Simulation summary

ωB97X-D3(BJ) predicts that the gas-phase insertion MoO2Cl2 + SiCl2 → MoO2(SiCl3)Cl (remark: a species has a lower, rearranged form) has a Hirshfeld charge on the Mo in the product of 0.77 e and a Hirshfeld charge on the Si in the product of 0.21 e. ωB97X-D3(BJ) predicts that the gas-phase reaction MoO2Br2 + SiH(OSiH3)3 → Mo(OSi(OSiH3)3)(OH)Br2 (second reactant: a molecular model of a hydride; surface modeled: silica) (remark: the new group bends back onto the metal, which a surface may not allow) has a Hirshfeld charge on the Mo in the product of 0.67 e and a Hirshfeld charge on the Si at the reaction site in the product of 0.60 e. ωB97X-D3(BJ) gives the gas-phase addition MoO2F2 + SiH4 → MoH(O)(SiH3O)F2 a Hirshfeld charge on the Mo in the product of 0.99 e and a Hirshfeld charge on the Si in the product of 0.42 e. ωB97X-D3(BJ) predicts that the gas-phase reaction MoO2Br2 + SiF(OH)(OSiH3)2 → MoO(OSiF(OSiH3)2)(OH)Br2 (second reactant: a molecular model of a silanol beside a fluoride; surface modeled: silica) has a Hirshfeld charge on the Mo in the product of 0.89 e. ωB97X-D3(BJ) predicts that the gas-phase insertion MoF5 + SiH2 → Mo(SiH2F)F4 has a Hirshfeld charge on the Mo in the product of 0.84 e and a Hirshfeld charge on the Si in the product of 0.33 e. ωB97X-D3(BJ) predicts that the gas-phase reaction MoOCl4 + C6H5OH → Mo(OC6H5)(OH)Cl4 (second reactant: a molecular model of a phenolic hydroxyl; surface modeled: an oxidised carbon mask, or a resist) has a Hirshfeld charge on the Mo in the product of 0.82 e. ωB97X-D3(BJ) gives the gas-phase reaction MoO2Br2 + cyclo[CH2SiH2CH2SiH2] → MoO2(CH2SiH2CH2SiH2Br)Br (second reactant: a molecular model of a carbosilane ring of two Si; surface modeled: a low-k organosilicate) (remark: the new group bends back onto the metal, which a surface may not allow) a Hirshfeld charge on the Mo in the product of 0.83 e and a Hirshfeld charge on the Si at the reaction site in the product of 0.34 e.